DFT results

Cu2Al4S7 (C2, monoclinic), Ni_Cu by the study of a defect (r2SCAN, along one configuration coordinate) → RT width of the acceptor PL band 0.28 eV, Huang-Rhys factor of the defect 5.7
Sr3(BO3)2 (R-3c, rhombohedral) by r²SCAN → B_0 79 GPa
Hf3Pt12In (P4/mmm), neutral Hf vacancy by r²SCAN → total magnetic moment difference (cell with one vacancy minus perfect cell) 0.00 μB
SrMgSn2O6 (R3, rhombohedral) by r2SCAN+rVV10 → mean atomic volume 12 Å3/atom
Ga7As3O18 (P-1, triclinic) by r2SCAN+rVV10 → density ρ 5.99 g/cm^3, ΔE vs. competing phases 40 meV per atom, E_coh per atom 4.74 eV/atom
Mg3CdBeTe5 (P21, monoclinic) by HSE → computed E_gap 3.1 eV
SrHf(BO3)2 (P-31c) by r2SCAN+rVV10 → net spin moment 0.0 μB/atom
YSc4O6 (Cmcm, orthorhombic) by r²SCAN → ΔH_f -3.4 eV/atom
ordered Na1.5Li1.5Sb (P-3m1, trigonal) by HSE → computed lowest direct bandgap 1.48 eV
Mg2In2Se5 (Pm, monoclinic) by r2SCAN+rVV10 → mean atomic volume 26 Å3/atom
Al2GeSe4 (R-3m, rhombohedral) by the study of doping limits (r2SCAN+rVV10, against HSE06's band edges) → p-type pinning energy relative to the VBM 0.43 eV, E_C − E_F at the n-type doping limit 1.15 eV, min(n-type doping limit below CBM, p-type doping limit above VBM) 0.43 eV
Sc3Hf2N4 (C2/m) by r²SCAN → net spin moment 0.0 μB/atom
Ni3(HNO3)2(NO3)6 (P21/c, monoclinic) by r2SCAN+U+rVV10 → ΔH_f -0.6 eV/atom
YSAG (Y3Sc2Al3O12) by HSE → computed E_gap 6.1 eV [measured: band gap = 6.0 eV (garnet, 298 K)]
W7MoSe16 (P-6m2), (0001) surface by HSE06, as a correction to r2SCAN+rVV10 → HSE06 ionization potential of the most stable surface 5.21 eV, electron affinity (EA) from the HSE06 hybrid functional 3.73 eV
PdIn2O4 (Immm, orthorhombic) by r2SCAN+rVV10 → mean atomic volume 13 Å3/atom